DFT results

crystal  functional  remark  result
hexagonal Zn(0001)/hexagonal Hf(0001) junction  r2SCAN+rVV10  -  ideal work of separation (W_sep) 2.97 J/m2; shortest nearest-neighbor distance across the interface 2.69 Å; contact potential difference Φ(Zn) − Φ(Hf) -0.32 eV
orthorhombic Ni2Ge(101)/tetragonal Bi2O2Se(103) junction  r2SCAN+rVV10  this method failed a lab check: work of separation  ideal work of separation (W_sep) 1.43 J/m2
Cd(0001) on SiO2(0001) (quartz structure)  r2SCAN+rVV10  this method failed a lab check: a work of adhesion's change between two substrates  separation work 0.26 J/m2; work of adhesion Wad (at most 2γ_metal) 0.26 J/m2; contact angle θ 115 deg
monoclinic Ta6S(100)/ferroelectric orthorhombic ZrO2(110) junction  r2SCAN+rVV10  this method failed a lab check: work of separation  ideal work of separation (W_sep) 2.21 J/m2
hexagonal NbN(10-11)/cubic ZrIr3(110) junction  r2SCAN+rVV10  -  ideal work of separation (W_sep) 5.27 J/m2; shortest nearest-neighbor distance across the interface 2.19 Å; contact potential difference Φ(NbN) − Φ(ZrIr3) -0.97 eV
trigonal CaO2H2(0001)/cubic K2PdCl6(111) junction  r2SCAN+rVV10  -  ideal work of separation (W_sep) 0.36 J/m2; shortest nearest-neighbor distance across the interface 2.59 Å; potential step due to the interface dipole -1.13 eV
trigonal Er2O2Se(01-11)/tetragonal LaCuOSe(101) junction  r2SCAN+rVV10  -  ideal work of separation (W_sep) 0.72 J/m2; shortest nearest-neighbor distance across the interface 2.37 Å; potential step due to the interface dipole 0.02 eV
cubic Fe(110)/tetragonal Mn2Au(110) junction  r2SCAN+rVV10  -  ideal work of separation (W_sep) 3.73 J/m2; shortest nearest-neighbor distance across the interface 2.57 Å; contact potential difference Φ(Fe) − Φ(Mn2Au) 0.20 eV
Pnma NiGe(101) on Fm-3m Mg2Si(111)  r2SCAN+rVV10  this method failed a lab check: work of separation  ideal work of separation (W_sep) 1.76 J/m2
rhombohedral Ni3Se2(10-11)/hexagonal NdGa2(10-12) junction  r2SCAN+rVV10  -  ideal work of separation (W_sep) 2.63 J/m2; shortest nearest-neighbor distance across the interface 2.35 Å; contact potential difference Φ(Ni3Se2) − Φ(NdGa2) 1.85 eV
hexagonal LaCu2(0001)/hexagonal LiPd(0001) junction  r2SCAN+rVV10  -  ideal work of separation (W_sep) 3.01 J/m2; shortest nearest-neighbor distance across the interface 2.60 Å; contact potential difference Φ(LaCu2) − Φ(LiPd) -2.45 eV
orthorhombic Ag3Sn(100)/α-Li3N(11-20) junction  r2SCAN+rVV10  this method failed a lab check: work of separation  ideal work of separation (W_sep) 1.27 J/m2
orthorhombic AlGaN2(100) [wurtzite (11-20)]/cubic Cu3NbS4(110) junction  r2SCAN+rVV10  -  ideal work of separation (W_sep) 0.91 J/m2; shortest nearest-neighbor distance across the interface 1.91 Å; potential step due to the interface dipole -0.17 eV
cubic LaB6(111)/cubic HoTe(100) junction  r2SCAN+rVV10  -  ideal work of separation (W_sep) 1.14 J/m2; shortest nearest-neighbor distance across the interface 2.43 Å; contact potential difference Φ(LaB6) − Φ(HoTe) 0.49 eV
bcc V(110)/monoclinic MgGeO3(11-1) junction  r2SCAN+rVV10  this method failed a lab check: work of separation  ideal work of separation (W_sep) 3.36 J/m2
hexagonal K3As(10-10)/α-CdP2(110) junction  r2SCAN+rVV10  -  ideal work of separation (W_sep) 0.92 J/m2; shortest nearest-neighbor distance across the interface 2.52 Å; potential step due to the interface dipole -2.21 eV